Task: estimate the r2SCAN on r2SCAN+rVV10 geometries result for the reaction Ge-O + HBr → Ge-Br + H-O of one molecule with one Ge-O bond in a-GeO₂ (single typical site: bond length 1.75 Å, Ge under attack with 4 O neighbors, departing O with 2 Ge neighbors and a bond angle of 135°) (remark: not checked against measurements; a learned potential made the glass).
Answer: pre-reaction complex (PRC) formation energy from the free gas molecule and the empty glass host -0.20 eV

Task: estimate the rev-vdW-DF2 with HSE06 band edges result for a palladium atom occupying a zinc lattice site (PdZn) in MgZnSe₂ in P-4m2 (atomically ordered alloy, each species in equilibrium with its pure elemental phase) (remark: not checked against measurements).
Answer: defect formation enthalpy with the Fermi energy at midgap 2.55 eV and favored charge state for the Fermi level at the gap center 0.00 e

Q: What does HSE06 hybrid DFT give for a hafnium atom occupying an aluminum lattice site (HfAl) in rhombohedral LaAlO₃ (each chemical potential set to the energy per atom of the pure element) (remark: a hybrid suits this metal reservoir poorly; not checked against measurements)?
A: The defect formation enthalpy with the Fermi energy at midgap is -0.62 eV, the favored charge state for the Fermi level at the gap center is 1 e and the defect formation energy of the +1 charge state for EF at the valence band edge is -3.36 eV.

Task: estimate the r2SCAN meta-GGA result for an iron atom occupying a phosphorus lattice site (FeP) in MoP in P-6m2.
Answer: Bader charge on Fe 0.10 e, Fe magnetic moment 2.85 Bohr magnetons, defect relaxation volume 2.1 Å³, closest Fe-Mo contact 2.52 angstrom and closest Fe-P contact 3.12 angstrom

Task: estimate the DFT (PBEsol) result for diffusion of the interstitial C along the (211) twin boundary in C11b WSi2 (remark: not checked against measurements; some host atoms leave their sites in the lowest form).
Answer: energy of the defect at the boundary minus that of the same defect in bulk WSi₂ -2.43 eV

Q: What does HSE06-D3(BJ)//r2SCAN+rVV10 give for the reaction Al* + F* + C2H6(g) → Al(C2H5)* + HF(g) at a top Al atom (originally bonded to 5 F) on α-AlF3(11-20) (1.39 nm² cell) (remark: not checked against measurements)?
A: The ligand-uptake reaction energy is 1.74 eV.

Q: What does optB88-vdW//rev-vdW-DF2 give for MoO₂I₂(ads) → MoO₂I(ads) + I(ads) on Mo(110) at a C precoverage of 8.9 nm⁻² (slab cell with a surface area of 1.12 nm²) (remark: this method puts whole depositions too far uphill; the surface itself rearranges; the layer rearranges into a higher form than its reference, and a lower one may exist; it may split as it lands; the layer has a lower arrangement that the search missed; may include a further rebuilding of the surface)?
A: The ΔE_rxn (species adsorbed separately) is -0.22 eV.

Q: What does HISS give for interstitial O near the interface of amorphous Al2O3 on amorphous In3GaZn2O8 (2.5 Å into the amorphous In3GaZn2O8 from interface 2, bonded to 1 Ga + 2 In + 1 Zn at charge +1, bonded to 3 In + 1 Zn at charge -2) (remark: one site in one model; the defect moves or rebonds away from this site; the same calculation in HSE06 missed its lab check)?
A: The (+1/0) charge transition level above the VBM of amorphous In₃GaZn₂O₈ is 1.25 eV.

Q: What does r2SCAN meta-GGA give for a Ga atom (bonded to 4 O; 2.97 Å from the defect) at interstitial H (charge -1; as H on metal; nearest metals Ga at 1.6 Å, Zn at 2.4 Å, Ga at 2.8 Å, Zn at 2.9 Å and Ga at 3.0 Å) in amorphous In-Ga-Zn-O (In:Ga:Zn = 1:4:1) (remark: such values missed their lab check; a learned potential made the glass; usually not the lowest form at this charge; the sign means little, as η is near 1)?
A: The ⁷¹Ga quadrupolar coupling constant C_Q is 12.9 MHz and the asymmetry parameter of the nuclear quadrupole interaction is 0.93.

Task: estimate the r2SCAN+rVV10 result for the reaction Si-O + H2S → Si-SH + H-O of one molecule with one Si-O bond in H-containing amorphous SiOCN (11 at.% H, simulated as Si₄₀O₄₀N₁₈C₁₀H₁₄) (reactant state with the molecule at the site, one scissile bond of 1.63 Å picked for a low-energy TS, attacked Si centre bearing 4 O, departing O bearing 2 Si at 156° to the scissile bond) (remark: the glass is a bond-switching model).
Answer: Bader effective charge of the Si being attacked 3.26 e, Bader charge q(O) of the leaving atom -1.64 e, Bader charge of the molecule-derived S 0.06 e and q_Bader(transferred H) -0.01 e

Task: estimate the HSE06 ΔSCF on r2SCAN+rVV10 geometries result for a C atom (in C2H5; bonded to 3 H and C) of reacted AlEt3 (split into C4H10AlF (with F from the slab, on F) and C2H5 (on Si)) on Si(100)-(2×1) with the dangling bond of every dimer atom saturated by one F (θ = 0.85 nm⁻²) (remark: not checked against measurements; other products may be lower).
Answer: EB(C 1s) − EB(C 1s of C bonded to 3 H and C in gaseous AlEt3) 0.05 eV

Q: What does optB86b-vdW on r2SCAN geometries give for K migration by the vacancy mechanism in TaN in P-62m (on Ta's site, paired with a vacancy of Ta) (remark: not checked against measurements; activation energies built on it missed their lab check)?
A: The in-plane migration barrier, (001) plane is 5.23 eV, the upper bound on the 3D migration barrier is 6.54 eV and the energy of the highest solute–vacancy exchange transition state above the lowest-energy solute–vacancy pair is 1.86 eV.